Relaxed structures from a DFT study of As on Si's site at the C core of the 90° Shockley partial in SiC (F-43m)

They can include metastable forms and reference structures, such as a clean host or a free molecule. Learned potentials proposed many of the starting structures, and made any amorphous part.

The defect in the dipole's cell (AsC288Si287, net moment 0.9 μB), relaxed in r2SCAN:
576
Lattice="15.0888 -15.1411 0.0158 16.9147 15.1411 -0.0209 0 0 12.3218" pbc="T T T"
C 8.443 -7.878 0.015
Si 15.607 -7.253 0.005
C 15.643 -5.365 0.005
C 20.925 -5.381 0.006
Si 22.696 -4.794 0.021
Si 6.602 -4.693 0.01
Si 17.428 -4.734 0.003
C 22.751 -2.9 0.024
C 27.846 -2.919 0.007
C 6.526 -2.802 0.005
C 17.537 -2.845 0.001
Si 2.876 -2.195 0.01
Si 14.034 -2.199 0.002
C 2.615 -0.308 0.031
C 14.297 -0.315 0.004
Si 0.812 0.322 0.003
Si 6.052 0.361 0.016
C 16.282 2.212 -0.002
C 27.271 2.16 0
Si 18.079 2.844 -0.006
Si 23.527 2.782 0.035
Si 12.827 2.896 0
C 18.156 4.735 0.001
C 23.549 4.693 0.025
C 12.869 4.763 0.006
Si 25.353 5.341 0
Si 14.632 5.375 0.003
Si 19.949 5.359 0.003
C 9.34 7.241 -0.003
C 14.637 7.255 0.006
C 19.968 7.256 0.002
Si 11.104 7.848 0.02
Si 16.402 7.887 0
Si 21.756 7.892 0.005
C 11.081 9.715 0.049
C 16.364 9.775 -0.004
C 21.732 9.792 -0.005
Si 12.829 10.35 0.006
Si 18.129 10.409 -0.008
C 18.03 12.299 -0.016
Si 14.474 12.905 -0.018
Si 10.917 0.497 0.138
Si 24.521 -2.349 0.166
C 25.102 -0.504 0.589
Si 8.817 0.503 1.165
C 26.6 -0.497 1.306
C 9.411 -2.733 1.448
C 13.053 -12.935 1.544
Si 14.817 -12.294 1.549
C 14.738 -10.406 1.547
C 20.03 -10.368 1.53
Si 11.137 -9.796 1.55
Si 16.506 -9.771 1.547
C 11.13 -7.885 1.546
C 16.489 -7.886 1.545
C 21.775 -7.883 1.538
Si 12.931 -7.251 1.547
Si 18.259 -7.252 1.543
C 12.966 -5.353 1.547
C 18.289 -5.37 1.544
C 7.551 -5.296 1.546
Si 20.06 -4.759 1.546
Si 9.369 -4.659 1.508
Si 14.771 -4.729 1.545
C 20.144 -2.871 1.541
C 14.879 -2.838 1.548
Si 11.341 -2.152 1.526
Si 16.693 -2.205 1.54
C 22.133 -0.383 1.492
C 16.939 -0.318 1.527
Si 18.755 0.314 1.498
Si 30.177 0.313 1.51
C 3.26 2.228 1.532
C 13.651 2.219 1.541
C 18.963 2.201 1.529
C 8.45 2.318 1.465
Si 26.302 2.748 1.546
Si 15.428 2.849 1.541
Si 20.788 2.812 1.532
Si 4.983 2.903 1.516
Si 10.203 2.944 1.524
C 15.498 4.737 1.542
C 20.848 4.713 1.542
C 26.244 4.672 1.537
C 10.221 4.794 1.538
Si 6.697 5.4 1.507
Si 11.991 5.378 1.545
Si 17.276 5.368 1.541
C 17.292 7.26 1.541
C 22.668 7.257 1.548
Si 13.749 7.87 1.548
Si 19.072 7.893 1.54
C 13.714 9.749 1.549
C 19.041 9.789 1.535
Si 15.464 10.393 1.536
Si 20.822 10.433 1.534
C 15.371 12.28 1.524
Si 17.111 12.93 1.523
C 16.887 14.821 1.517
Si 23.545 -7.298 1.55
Si 7.545 -7.226 1.557
C 23.541 -5.447 1.559
Si 25.291 -4.846 1.627
C 3.825 -2.812 1.554
Si 21.914 -2.301 1.556
Si 26.972 -2.337 1.556
Si 5.612 -2.143 1.567
C 5.336 -0.257 1.612
C 11.76 -0.299 1.589
Si 3.482 0.343 1.563
Si 13.504 0.327 1.559
Si 22.65 5.339 1.565
C 11.989 7.243 1.557
C 25.262 -2.992 1.718
C 24.381 2.171 1.651
As 23.923 0.245 1.878
C 9.094 -0.277 2.893
Si 8.604 -2.104 3.021
C 29.278 -0.337 3.009
Si 21.309 0.279 3.037
Si 27.411 0.266 2.965
Si 7.58 2.946 3.014
C 7.58 4.801 3.042
C 15.714 -12.927 3.088
Si 17.465 -12.286 3.092
C 12.05 -10.422 3.087
C 17.394 -10.403 3.086
Si 13.836 -9.78 3.087
Si 19.149 -9.761 3.081
C 8.443 -7.881 3.095
C 13.822 -7.888 3.085
C 19.129 -7.89 3.082
Si 15.606 -7.256 3.085
Si 20.892 -7.278 3.08
Si 10.238 -7.227 3.083
C 15.643 -5.368 3.084
C 20.899 -5.419 3.086
C 10.258 -5.302 3.07
Si 22.663 -4.858 3.094
Si 12.082 -4.703 3.086
Si 17.427 -4.736 3.083
Si 6.654 -4.635 3.093
C 22.671 -3.027 3.092
C 27.848 -2.904 3.104
C 12.165 -2.806 3.096
C 17.532 -2.849 3.08
C 6.646 -2.668 3.091
Si 2.868 -2.197 3.088
Si 14.025 -2.192 3.09
Si 19.315 -2.227 3.08
C 2.623 -0.307 3.086
C 14.3 -0.31 3.111
C 19.541 -0.337 3.06
Si 0.824 0.323 3.069
Si 10.869 0.346 3.091
Si 16.104 0.322 3.086
C 11.017 2.237 3.06
C 16.288 2.212 3.078
C 21.659 2.159 3.098
C 27.245 2.163 3.062
C 5.823 2.351 3.067
Si 18.086 2.843 3.074
Si 29.039 2.823 3.059
Si 12.793 2.852 3.076
C 12.849 4.735 3.084
C 18.162 4.737 3.078
C 23.546 4.693 3.128
Si 25.354 5.337 3.087
Si 9.343 5.396 3.074
Si 14.621 5.361 3.082
Si 19.956 5.362 3.082
C 14.63 7.244 3.085
C 9.338 7.251 3.083
C 19.978 7.267 3.079
Si 11.108 7.843 3.103
Si 16.398 7.881 3.081
Si 21.771 7.909 3.084
C 11.09 9.699 3.131
C 16.36 9.77 3.076
C 21.763 9.831 3.075
Si 12.828 10.353 3.095
Si 18.125 10.406 3.073
C 18.026 12.296 3.064
Si 14.468 12.914 3.056
Si 6.016 0.5 3.215
Si 23.516 2.789 3.203
Si 24.354 -2.384 3.278
C 23.817 -0.556 3.813
Si 8.109 0.509 4.25
C 22.307 -0.511 4.403
C 26.728 -0.381 4.544
C 8.439 2.32 4.549
C 13.038 -12.939 4.621
Si 14.81 -12.3 4.627
C 14.733 -10.411 4.628
C 20.029 -10.364 4.63
Si 11.151 -9.777 4.629
Si 16.503 -9.774 4.627
C 11.139 -7.873 4.622
C 16.486 -7.889 4.625
C 21.776 -7.882 4.621
Si 18.255 -7.256 4.623
Si 23.545 -7.288 4.639
Si 7.545 -7.227 4.636
Si 12.935 -7.247 4.624
C 12.971 -5.354 4.621
C 18.283 -5.377 4.624
C 23.542 -5.431 4.646
C 7.55 -5.299 4.632
Si 20.053 -4.771 4.624
Si 9.366 -4.662 4.622
Si 14.774 -4.73 4.624
C 20.128 -2.895 4.622
C 3.807 -2.83 4.622
C 14.885 -2.843 4.624
C 9.404 -2.735 4.619
Si 21.892 -2.342 4.615
Si 26.96 -2.276 4.634
Si 16.694 -2.205 4.622
Si 5.577 -2.145 4.628
C 16.939 -0.32 4.622
Si 3.42 0.335 4.646
Si 13.44 0.338 4.647
Si 18.733 0.317 4.609
Si 30.156 0.31 4.57
C 3.254 2.228 4.621
C 13.639 2.221 4.621
C 18.95 2.206 4.617
Si 15.425 2.845 4.617
Si 20.768 2.827 4.625
Si 26.34 2.814 4.634
Si 4.979 2.909 4.619
Si 10.197 2.899 4.598
C 15.496 4.735 4.621
C 20.841 4.724 4.626
C 26.278 4.713 4.62
C 10.216 4.766 4.609
Si 6.698 5.398 4.594
Si 11.985 5.367 4.626
Si 17.276 5.365 4.619
C 11.987 7.235 4.639
C 17.291 7.257 4.62
C 22.665 7.264 4.63
Si 13.749 7.864 4.627
Si 19.07 7.888 4.619
C 13.716 9.741 4.628
C 19.037 9.781 4.613
Si 15.464 10.394 4.616
Si 20.816 10.423 4.613
C 15.369 12.286 4.602
Si 17.111 12.931 4.601
C 16.888 14.824 4.582
Si 25.3 -4.836 4.689
C 25.278 -2.98 4.748
Si 11.298 -2.154 4.651
C 5.163 -0.282 4.681
C 11.578 -0.27 4.694
C 24.554 2.14 4.733
Si 22.644 5.351 4.651
Si 25.001 0.271 4.982
C 7.826 -0.284 5.961
Si 8.322 -2.137 6.093
C 19.634 -0.338 6.103
C 29.36 -0.34 6.124
Si 21.5 0.266 6.059
Si 27.571 0.263 6.081
C 21.688 2.161 6.137
C 5.874 2.256 6.144
Si 7.589 2.932 6.102
C 7.579 4.789 6.128
Si 9.345 5.384 6.148
C 18.03 12.299 6.145
Si 14.472 12.906 6.143
C 15.708 -12.927 6.169
Si 17.459 -12.285 6.171
C 12.053 -10.415 6.169
C 17.394 -10.398 6.168
Si 13.837 -9.777 6.169
Si 19.147 -9.743 6.162
C 8.443 -7.88 6.176
C 13.822 -7.884 6.167
C 19.135 -7.87 6.163
Si 15.606 -7.254 6.166
Si 20.903 -7.256 6.162
Si 10.241 -7.238 6.163
C 15.643 -5.365 6.166
C 20.924 -5.382 6.167
C 10.272 -5.328 6.15
Si 22.695 -4.79 6.185
Si 6.602 -4.693 6.171
Si 12.091 -4.714 6.162
Si 17.428 -4.734 6.165
C 22.749 -2.901 6.185
C 27.845 -2.918 6.168
C 6.526 -2.802 6.166
C 12.196 -2.825 6.161
C 17.536 -2.846 6.162
Si 2.875 -2.195 6.171
Si 14.033 -2.199 6.163
Si 19.329 -2.221 6.155
C 2.615 -0.308 6.192
C 14.296 -0.315 6.164
Si 0.811 0.322 6.164
Si 16.093 0.323 6.153
Si 6.052 0.361 6.177
C 16.281 2.212 6.159
C 27.264 2.157 6.162
C 11.073 2.344 6.153
Si 18.079 2.844 6.156
Si 23.536 2.762 6.226
Si 29.044 2.832 6.153
Si 12.827 2.896 6.161
C 18.156 4.736 6.161
C 23.549 4.685 6.187
C 12.869 4.763 6.167
Si 25.351 5.337 6.165
Si 14.632 5.375 6.164
Si 19.949 5.359 6.166
C 9.34 7.24 6.159
C 14.637 7.255 6.167
C 19.968 7.256 6.162
Si 11.104 7.847 6.182
Si 16.402 7.887 6.161
Si 21.756 7.892 6.167
C 11.082 9.712 6.211
C 16.364 9.775 6.157
C 21.732 9.793 6.156
Si 12.828 10.351 6.167
Si 18.129 10.409 6.153
Si 24.519 -2.328 6.338
Si 10.917 0.497 6.299
C 25.06 -0.499 6.775
Si 8.817 0.503 7.326
C 26.593 -0.495 7.476
C 9.411 -2.733 7.609
C 8.45 2.317 7.626
C 13.05 -12.936 7.705
Si 14.815 -12.294 7.709
C 14.737 -10.407 7.708
C 20.03 -10.367 7.691
Si 11.132 -9.8 7.711
Si 16.506 -9.771 7.708
C 11.13 -7.886 7.707
C 16.49 -7.886 7.706
C 21.775 -7.882 7.699
Si 12.93 -7.252 7.708
Si 18.259 -7.251 7.704
Si 23.545 -7.296 7.712
Si 7.545 -7.227 7.718
C 12.966 -5.354 7.708
C 18.29 -5.37 7.704
C 23.541 -5.446 7.721
C 7.551 -5.296 7.707
Si 20.061 -4.754 7.707
Si 9.369 -4.66 7.669
Si 14.771 -4.729 7.707
C 20.147 -2.869 7.701
C 3.825 -2.812 7.715
C 14.879 -2.838 7.709
Si 21.917 -2.273 7.715
Si 26.966 -2.332 7.716
Si 11.34 -2.152 7.687
Si 16.693 -2.204 7.701
Si 5.612 -2.143 7.728
C 22.172 -0.382 7.651
C 16.938 -0.318 7.688
Si 3.482 0.343 7.723
Si 13.504 0.327 7.721
Si 18.757 0.313 7.661
Si 30.174 0.312 7.671
C 3.26 2.228 7.693
C 13.651 2.219 7.702
C 18.962 2.201 7.689
Si 26.268 2.733 7.711
Si 15.428 2.849 7.702
Si 20.789 2.81 7.694
Si 4.983 2.904 7.677
Si 10.203 2.944 7.685
C 15.498 4.737 7.704
C 20.848 4.713 7.703
C 26.244 4.668 7.698
C 10.221 4.794 7.699
Si 22.653 5.335 7.726
Si 6.697 5.401 7.668
Si 11.991 5.377 7.706
Si 17.276 5.368 7.702
C 11.99 7.242 7.718
C 17.292 7.26 7.702
C 22.668 7.256 7.708
Si 13.749 7.87 7.708
Si 19.072 7.893 7.701
C 13.714 9.749 7.71
C 19.041 9.789 7.696
Si 15.464 10.393 7.697
Si 20.822 10.433 7.695
C 15.37 12.28 7.684
Si 17.11 12.93 7.684
C 16.886 14.821 7.678
Si 25.29 -4.842 7.788
C 5.336 -0.257 7.773
C 11.76 -0.299 7.751
C 24.382 2.11 7.814
C 25.263 -2.995 7.879
Si 23.914 0.237 8.029
C 9.095 -0.277 9.054
Si 27.405 0.266 9.121
C 15.714 -12.927 9.248
C 12.05 -10.422 9.248
C 17.395 -10.403 9.247
Si 13.835 -9.78 9.247
Si 19.149 -9.76 9.241
C 13.822 -7.888 9.246
C 19.13 -7.888 9.243
Si 15.606 -7.255 9.245
Si 20.893 -7.274 9.241
Si 10.238 -7.227 9.244
C 15.644 -5.367 9.245
C 20.901 -5.416 9.246
C 10.258 -5.302 9.231
Si 12.082 -4.704 9.247
Si 17.428 -4.734 9.244
C 17.534 -2.849 9.241
Si 2.868 -2.197 9.249
Si 19.319 -2.223 9.238
Si 8.604 -2.104 9.182
C 2.623 -0.307 9.247
C 19.547 -0.334 9.218
C 29.277 -0.337 9.171
Si 0.824 0.323 9.23
Si 16.106 0.322 9.247
Si 21.334 0.272 9.177
C 11.017 2.237 9.221
C 16.288 2.212 9.239
C 27.242 2.164 9.223
C 5.823 2.351 9.228
Si 18.086 2.842 9.234
Si 29.034 2.822 9.219
Si 7.58 2.946 9.175
Si 12.793 2.852 9.237
C 12.849 4.735 9.245
C 18.161 4.737 9.239
C 7.58 4.801 9.203
Si 25.352 5.334 9.244
Si 9.343 5.397 9.234
Si 14.621 5.361 9.243
Si 19.956 5.362 9.242
C 14.63 7.244 9.246
C 9.338 7.252 9.244
C 19.978 7.267 9.24
Si 16.398 7.882 9.242
Si 21.771 7.909 9.244
C 16.36 9.77 9.237
C 21.763 9.831 9.235
Si 18.125 10.407 9.234
C 18.025 12.296 9.224
Si 14.467 12.915 9.216
Si 17.465 -12.286 9.252
C 8.442 -7.882 9.256
Si 22.665 -4.847 9.253
Si 6.654 -4.635 9.253
C 22.674 -3.018 9.251
C 27.848 -2.904 9.263
C 12.166 -2.806 9.257
C 6.646 -2.668 9.252
Si 14.026 -2.192 9.252
C 14.301 -0.31 9.273
Si 10.869 0.346 9.252
C 21.658 2.16 9.256
Si 23.526 2.767 9.337
C 23.546 4.686 9.287
Si 11.107 7.844 9.264
C 11.091 9.699 9.291
Si 12.828 10.355 9.256
Si 24.353 -2.349 9.428
Si 6.016 0.501 9.375
C 23.843 -0.514 9.892
Si 8.109 0.509 10.411
C 22.305 -0.5 10.565
C 26.733 -0.38 10.709
Si 30.157 0.31 10.729
C 8.439 2.32 10.71
C 16.889 14.824 10.743
C 13.039 -12.939 10.781
Si 14.811 -12.299 10.787
C 14.734 -10.41 10.788
C 20.029 -10.364 10.791
Si 11.151 -9.776 10.788
Si 16.504 -9.773 10.787
C 11.14 -7.872 10.783
C 16.487 -7.888 10.786
C 21.777 -7.88 10.782
Si 18.256 -7.254 10.783
Si 23.546 -7.287 10.798
Si 7.545 -7.227 10.796
Si 12.936 -7.246 10.785
C 12.971 -5.353 10.782
C 18.285 -5.376 10.785
C 23.543 -5.429 10.806
C 7.55 -5.299 10.793
Si 20.056 -4.767 10.783
Si 25.3 -4.832 10.845
Si 9.367 -4.662 10.783
Si 14.774 -4.729 10.785
C 20.133 -2.892 10.782
C 3.807 -2.83 10.783
C 14.886 -2.843 10.785
C 9.404 -2.735 10.78
Si 21.899 -2.329 10.77
Si 26.963 -2.276 10.792
Si 11.298 -2.154 10.812
Si 16.696 -2.205 10.782
Si 5.577 -2.145 10.788
C 5.163 -0.282 10.842
C 16.942 -0.319 10.783
Si 3.42 0.335 10.806
Si 13.44 0.338 10.808
Si 18.739 0.317 10.763
C 3.254 2.229 10.782
C 13.64 2.221 10.782
C 18.951 2.207 10.778
Si 15.426 2.845 10.778
Si 20.77 2.827 10.777
Si 26.343 2.817 10.793
Si 4.979 2.909 10.78
Si 10.197 2.899 10.759
C 15.496 4.735 10.782
C 20.841 4.724 10.787
C 26.279 4.715 10.781
C 10.217 4.766 10.77
Si 6.698 5.399 10.754
Si 11.985 5.367 10.787
Si 17.276 5.365 10.78
Si 22.644 5.35 10.804
C 11.987 7.235 10.8
C 17.291 7.257 10.781
C 22.665 7.264 10.789
Si 13.749 7.864 10.788
Si 19.07 7.888 10.78
C 13.717 9.741 10.789
C 19.038 9.781 10.774
Si 15.464 10.394 10.776
Si 20.816 10.423 10.774
C 15.369 12.286 10.762
Si 17.112 12.931 10.762
C 25.279 -2.974 10.901
C 11.578 -0.27 10.855
C 24.557 2.149 10.897
Si 24.993 0.277 11.085
C 7.826 -0.284 12.121
Si 21.497 0.27 12.188
Si 27.58 0.268 12.235
C 15.709 -12.927 12.33
Si 17.459 -12.285 12.332
C 12.055 -10.413 12.33
C 17.394 -10.398 12.328
Si 13.839 -9.775 12.33
Si 19.147 -9.743 12.323
C 13.823 -7.883 12.327
C 19.135 -7.87 12.324
Si 20.904 -7.257 12.323
Si 10.242 -7.236 12.324
C 10.272 -5.327 12.311
Si 12.092 -4.714 12.323
C 12.196 -2.824 12.322
Si 19.33 -2.222 12.312
Si 8.322 -2.137 12.254
C 19.637 -0.337 12.267
C 29.364 -0.34 12.285
Si 16.094 0.323 12.313
C 21.691 2.163 12.297
C 5.874 2.256 12.305
C 11.073 2.344 12.314
Si 29.052 2.835 12.312
Si 7.589 2.932 12.262
C 7.579 4.789 12.289
Si 9.345 5.384 12.309
